Computed values

* non-crystalline In-Ga oxide of metal composition In:Ga = 2:1, Ga atom (bonded to 4 O; 1.77 Å from the defect) at an O vacancy (charge +2; the missing O was bonded to 2 In and 1 Ga; nearest metals Ga at 1.8 Å, In at 2.5 Å, In at 2.6 Å, In at 2.9 Å and In at 3.4 Å): r2SCAN (remark: not checked against measurements; a learned potential made the glass; includes a lasting rearrangement of the glass; without the cell's charged background, about 0.2 eV higher per unit of positive charge; with the core hole its sign may differ) initial-state Ga 1s core-level binding energy shift relative to the Ga average in the defect-free film 0.43 eV, initial-state contribution to the Ga 1s binding energy shift, referenced to the same atom with no defect present 0.35 eV
* a-InGaZnO4 at a low density of 5.24 g/cm³, Ga atom (neighbours O at 1.82, 1.85, 1.86 and 1.91 Å; nearest metal Ga at 2.76 Å; 1.93 Å from the defect) at an O vacancy (charge +2; the missing O was bonded to 1 In and 2 Ga; nearest metals Ga at 1.9 Å, Ga at 2.2 Å, In at 2.7 Å, Ga at 3.2 Å and Zn at 3.5 Å): r2SCAN (remark: not checked against measurements; a learned potential made the glass; without the cell's charged background, about 0.2 eV higher per unit of positive charge; with the core hole its sign may differ) initial-state Ga 1s core-level binding energy shift relative to the Ga average in the defect-free film 0.86 eV, initial-state contribution to the Ga 1s binding energy shift, referenced to the same atom with no defect present 0.68 eV
* a-In–Ga–Zn–O with cation ratio In:Ga:Zn = 3:1:1, Ga atom (bonded to 5 O; 3.41 Å from the defect) at interstitial H (charge -1; as H on metal; nearest metals Zn at 1.7 Å, In at 1.9 Å, In at 3.0 Å, In at 3.3 Å and Ga at 3.4 Å): r2SCAN (remark: not checked against measurements; a learned potential made the glass; usually not the lowest form at this charge; without the cell's charged background, about 0.2 eV higher per unit of positive charge; with the core hole its sign may differ) initial-state Ga 1s core-level binding energy shift relative to the Ga average in the defect-free film -0.04 eV, initial-state contribution to the Ga 1s binding energy shift, referenced to the same atom with no defect present 0.01 eV
* am-Ga2O3, Ga atom (bonded to 5 O; 2.79 Å from the defect) at interstitial H (charge +1; as a hydroxyl; nearest metals Ga at 2.5 Å, Ga at 2.7 Å, Ga at 2.8 Å, Ga at 2.8 Å and Ga at 2.8 Å): r2SCAN (remark: not checked against measurements; a learned potential made the glass; without the cell's charged background, about 0.2 eV higher per unit of positive charge; with the core hole its sign may differ) initial-state Ga 1s core-level binding energy shift relative to the Ga average in the defect-free film 0.05 eV, initial-state contribution to the Ga 1s binding energy shift, referenced to the same atom with no defect present 0.22 eV
* a-In–Ga–Zn–O with cation ratio In:Ga:Zn = 5:1:6, Ga atom (neighbours O at 1.84, 1.88 and 1.89 Å; H at 1.64 Å; nearest metal Zn at 3.08 Å; 1.64 Å from the defect) at an O vacancy holding one H (charge +1; as H on metal; the missing O was bonded to 1 In, 1 Ga and 1 Zn; nearest metals Ga at 1.8 Å, Zn at 2.0 Å, In at 2.5 Å, Zn at 3.3 Å and In at 3.8 Å): r2SCAN (remark: not checked against measurements; a learned potential made the glass; without the cell's charged background, about 0.2 eV higher per unit of positive charge; with the core hole its sign may differ) initial-state Ga 1s core-level binding energy shift relative to the Ga average in the defect-free film 0.66 eV, initial-state contribution to the Ga 1s binding energy shift, referenced to the same atom with no defect present 0.55 eV
* a-In–Ga–Zn–O with cation ratio In:Ga:Zn = 4:2:3, Ga atom (bonded to 5 O; 3.95 Å from the defect) at an O vacancy (charge +2; the missing O was bonded to 2 In, 1 Ga and 1 Zn; nearest metals Zn at 1.8 Å, Ga at 2.5 Å, In at 2.6 Å, In at 2.7 Å and Zn at 3.5 Å): r2SCAN (remark: not checked against measurements; a learned potential made the glass; the structure isn't a minimum in HSE06; without the cell's charged background, about 0.2 eV higher per unit of positive charge; with the core hole its sign may differ) initial-state Ga 1s core-level binding energy shift relative to the Ga average in the defect-free film -0.02 eV, initial-state contribution to the Ga 1s binding energy shift, referenced to the same atom with no defect present -0.15 eV
* a-In–Ga–Zn–O with cation ratio In:Ga:Zn = 2:1:2, Ga atom (bonded to 4 O; 2.33 Å from the defect) at interstitial H (charge +1; as a hydroxyl; nearest metals Ga at 2.3 Å, Ga at 2.3 Å, Zn at 2.7 Å, In at 2.8 Å and Zn at 3.0 Å): r2SCAN (remark: not checked against measurements; a learned potential made the glass; without the cell's charged background, about 0.2 eV higher per unit of positive charge; with the core hole its sign may differ) initial-state Ga 1s core-level binding energy shift relative to the Ga average in the defect-free film 0.42 eV, initial-state contribution to the Ga 1s binding energy shift, referenced to the same atom with no defect present 0.17 eV
* a-In–Ga–Zn–O with cation ratio In:Ga:Zn = 2:2:1, Ga atom (bonded to 4 O; 2.49 Å from the defect) at interstitial H (charge +1; as a hydroxyl; nearest metals Ga at 2.3 Å, Ga at 2.5 Å, Ga at 2.5 Å, In at 2.6 Å and Zn at 3.0 Å): r2SCAN (remark: not checked against measurements; a learned potential made the glass; without the cell's charged background, about 0.2 eV higher per unit of positive charge; with the core hole its sign may differ) initial-state Ga 1s core-level binding energy shift relative to the Ga average in the defect-free film 0.40 eV, initial-state contribution to the Ga 1s binding energy shift, referenced to the same atom with no defect present 0.26 eV